Formula & System & Method & Remark & Result \\
\hline
gallium zinc oxide (amorphous, 1 Ga per 2 Zn) & Zn atom (bonded to 4 O; 3.80 Å from the defect) at an O vacancy holding two H (charge +2; as one H on metal and a hydroxyl; the missing O was bonded to 1 Ga and 3 Zn; nearest metals Ga at 1.7 Å, Zn at 2.3 Å, Zn at 2.8 Å, Zn at 3.0 Å and Zn at 3.4 Å) & LAK on r2SCAN geometries & such values missed their lab check; a learned potential made the glass & ⁶⁷Zn NQCC (C_Q) -17.7 MHz \\
gallium zinc oxide (amorphous, 1 Ga per 1 Zn) & Zn atom (bonded to 4 O; 2.22 Å from the defect) at interstitial H (charge -1; as a hydroxyl; nearest metals Zn at 2.2 Å, Zn at 2.5 Å, Ga at 2.7 Å, Ga at 2.8 Å and Ga at 3.0 Å) & HSE06 on r2SCAN geometries & such values missed their lab check; a learned potential made the glass; metals trap two of the electrons & ⁶⁷Zn NQCC (C_Q) 26.1 MHz \\
amorphous multicomponent oxide with In, Ga and Zn cations in a mole ratio of 5:1:6 & Zn atom (bonded to 4 O; 3.64 Å from the defect) at an O vacancy (charge +2; the missing O was bonded to 2 In and 2 Zn; nearest metals Zn at 2.1 Å, In at 2.2 Å, In at 2.3 Å, Zn at 2.4 Å and Zn at 3.2 Å) & r2SCAN & such values missed their lab check; a learned potential made the glass & ⁶⁷Zn NQCC (C_Q) 23.0 MHz; electric field gradient asymmetry parameter 0.88 \\
amorphous Ga-Zn oxide (Ga:Zn = 1:5) & Zn atom (bonded to 4 O; 3.91 Å from the defect) at an O vacancy holding two H (charge +2; as one H on metal and a hydroxyl; the missing O was bonded to 4 Zn; nearest metals Zn at 1.9 Å, Zn at 1.9 Å, Zn at 2.3 Å, Zn at 2.9 Å and Zn at 3.1 Å) & HSE06 on r2SCAN geometries & such values missed their lab check; a learned potential made the glass & ⁶⁷Zn NQCC (C_Q) -29.1 MHz \\
amorphous In-Zn oxide (In:Zn = 1:2) & Zn atom (bonded to 4 O at 1.93 to 2.00 Å), defect-free, quenched sample 3 & r2SCAN with semicore states & such values missed their lab check; a learned potential made the glass & ⁶⁷Zn NQCC (C_Q) 17.3 MHz \\
amorphous multicomponent oxide with In, Ga and Zn cations in a mole ratio of 2:3:1 & Zn atom (bonded to 4 O; to 5 O without the defect; 2.63 Å from the defect) at an O vacancy with one H 3.9 Å away (charge -1; as H on metal; the missing O was bonded to 1 In, 2 Ga and 1 Zn; the metals nearest to the vacant site are Zn at 1.5 Å, Ga at 1.8 Å, Ga at 2.1 Å, Zn at 2.6 Å and In at 3.6 Å) & HSE06 on r2SCAN geometries & such values missed their lab check; a learned potential made the glass; metals trap two of the electrons, and in HSE06 such forms are almost never as stable as charge +1 & ⁶⁷Zn NQCC (C_Q) 35.2 MHz \\
amorphous multicomponent oxide with In, Ga and Zn cations in a mole ratio of 1:3:6 & Zn atom (bonded to 5 O; 3.71 Å from the defect) at interstitial H (charge -1; as H on metal; nearest metals In at 1.8 Å, Zn at 1.9 Å, Zn at 2.5 Å, Zn at 3.0 Å and Zn at 3.0 Å) & HSE06 on r2SCAN geometries & such values missed their lab check; a learned potential made the glass; usually not the lowest form at this charge & ⁶⁷Zn NQCC (C_Q) 9.6 MHz \\
amorphous In-Zn oxide (In:Zn = 1:5) & Zn atom (bonded to 4 O; 3.04 Å from the defect) at an O vacancy holding one H (charge +1; as H on metal; the missing O was bonded to 2 In and 1 Zn; nearest metals Zn at 2.0 Å, In at 2.1 Å, In at 2.5 Å, Zn at 2.8 Å and Zn at 3.2 Å) & r2SCAN & such values missed their lab check; a learned potential made the glass & ⁶⁷Zn NQCC (C_Q) 8.5 MHz; electric field gradient asymmetry parameter 0.29 \\
amorphous In-Zn oxide (In:Zn = 1:3) & Zn atom (bonded to 3 O and 1 H; to 3 O without the defect; 1.66 Å from the defect) at interstitial H (charge -1; as H on metal; nearest metals Zn at 1.6 Å, Zn at 1.7 Å, Zn at 2.0 Å, Zn at 2.6 Å and Zn at 3.4 Å) & HSE06 on r2SCAN geometries & such values missed their lab check; a learned potential made the glass; usually not the lowest form at this charge & ⁶⁷Zn NQCC (C_Q) 13.1 MHz \\
gallium zinc oxide (amorphous, 5 Ga per 1 Zn) & Zn atom (bonded to 4 O at 1.93 to 2.07 Å), defect-free, quenched sample 4 & r2SCAN with semicore states & such values missed their lab check; a learned potential made the glass & ⁶⁷Zn NQCC (C_Q) 21.2 MHz \\
amorphous multicomponent oxide with In, Ga and Zn cations in a mole ratio of 1:1:2 & Zn atom (bonded to 4 O at 1.88 to 2.32 Å), defect-free, quenched sample 7 & LAK on r2SCAN geometries & such values missed their lab check; a learned potential made the glass & ⁶⁷Zn NQCC (C_Q) 34.6 MHz \\
amorphous multicomponent oxide with In, Ga and Zn cations in a mole ratio of 4:2:3 & Zn atom (bonded to 4 O and 1 H; to 4 O without the defect; 1.75 Å from the defect) at an O vacancy with one H 2.8 Å away (charge -1; as H on metal; the missing O was bonded to 3 In; the metals nearest to the vacant site are In at 1.9 Å, In at 2.0 Å, In at 2.5 Å, In at 3.1 Å and In at 3.2 Å) & r2SCAN & such values missed their lab check; a learned potential made the glass; metals trap two of the electrons, and in HSE06 such forms are almost never as stable as charge +1 & ⁶⁷Zn NQCC (C_Q) 20.2 MHz; electric field gradient asymmetry parameter 0.67 \\
amorphous In-Zn oxide (In:Zn = 1:1) & Zn atom (neighbours O at 1.88, 1.90 and 1.91 Å; nearest metal Zn at 2.70 Å; 2.88 Å from the defect) at interstitial H (charge +1; as a hydroxyl; nearest metals Zn at 2.5 Å, Zn at 2.5 Å, In at 2.6 Å, Zn at 2.9 Å and Zn at 2.9 Å) & HSE06 on r2SCAN geometries & such values missed their lab check; a learned potential made the glass & ⁶⁷Zn NQCC (C_Q) 54.7 MHz; electric field gradient asymmetry parameter 0.11 \\
amorphous In-Ga-Zn oxide (In:Ga:Zn = 1:1:4) & Zn atom (bonded to 4 O at 1.94 to 2.02 Å), defect-free, quenched sample 5 & r2SCAN with semicore states & such values missed their lab check; a learned potential made the glass & ⁶⁷Zn NQCC (C_Q) -10.9 MHz \\
amorphous multicomponent oxide with In, Ga and Zn cations in a mole ratio of 2:1:3 & Zn atom (bonded to 4 O; 3.36 Å from the defect) at interstitial H (charge -1; as a hydroxyl; nearest metals Zn at 2.3 Å, Zn at 2.4 Å, Ga at 2.7 Å, Zn at 2.9 Å and Ga at 3.0 Å) & LAK on r2SCAN geometries & such values missed their lab check; a learned potential made the glass; it may ionize in a larger cell; metals trap two of the electrons, and in HSE06 such forms are almost never as stable as charge +1 & ⁶⁷Zn NQCC (C_Q) 13.8 MHz \\
amorphous multicomponent oxide with In, Ga and Zn cations in a mole ratio of 5:1:3 & Zn atom (bonded to 3 O; to 5 O without the defect; 3.36 Å from the defect) at interstitial H (charge -1; as H on metal; nearest metals In at 1.8 Å, In at 1.9 Å, Zn at 2.8 Å, Ga at 2.9 Å and Zn at 3.2 Å) & LAK on r2SCAN geometries & such values missed their lab check; a learned potential made the glass; usually not the lowest form at this charge & ⁶⁷Zn NQCC (C_Q) 44.6 MHz \\